First-principles data

## ZrSnO4 in C2/m
HSE results
highest zone-centre vibration of the computed cell: 862.9 cm⁻¹
energy of mixing from SnO2 and ZrO2 in the C2/m structure: -15.59 meV/atom

## RhPt3 in Pm-3m
HSE results
remark: without LO-TO splitting
highest zone-center phonon frequency: 208 cm⁻¹

## Ru2Co in P63/mmc
GGA-PBEsol results
density: 11.61 g/cm³
mean distance to the nearest neighbour: 2.433 Å
lattice constant a: 4.094 Å
lattice constant c: 5.144 Å
mean distance from the Ru site to its 8 nearest neighbours: 2.600 Å

## SrPdO3 in P6_322
r²SCAN results
static dielectric constant: 11.0

## Nb2MoCo in P4/mmm
GGA-PBEsol results
density of states within about 0.2 eV of the Fermi level: 0.906 states/eV per atom
mean Fermi velocity: 2.861 10⁵ m/s
spin polarisation near the Fermi level: 10.37 %
shear modulus (Hill average): 67.28 GPa
Young's modulus (Hill average): 181.6 GPa
elastic constant C11: 342.4 GPa

## La2NiGa3 in Pmm2
HSE results
calculated band gap: 0.00 eV

## SrCaTi2N4 in P4mm
DFT-LDA results
remark: doubtful
mean electron effective mass: 0.19 electron masses

## Cd4HgSSe4 in R3m, (0001) in-plane biaxial strain of +1.6%, no out-of-plane cell relaxation
SOGGA results
energy relative to the unstrained cell: 4.660 meV/atom
mean in-plane stress, positive in tension: 1.868 GPa

## LiCdSb in F-43m
B3PW91 results
calculated smallest direct gap: 1.363 eV

## Rb4TeHI in I4mm
rMGGAC results
mean electron effective mass: 0.62 electron masses

## RbKSb2S4 in C2
MACE-MPA-0 (machine-learned potential) results
remark: without LO-TO splitting
highest zone-center phonon frequency: 320 cm⁻¹

## HfAuGa in F-43m
evGW@r²SCAN results
calculated band gap: 0.85 eV

## Rh3AgGa2 in P2/m
r²SCAN results
lowest optical phonon at the zone centre (negative if imaginary): 46.26 cm⁻¹

## Mg2CdZn3Se6 in P3m1
r²SCAN results
calculated band gap: 0.38 eV

## 3R-tungsten disulfide in R3m, strained +6.75% in shear between [11-20] and [0001]
DD-RSH-CAM results
calculated band gap: 1.75 eV
experiment: unstrained WS2 (3R, R3m): optical gap = 2.07 eV

## Y3ZrSn2 in P-4m2, on the lattice of Sc3ZrSn2
HSE results
calculated band gap: 0.00 eV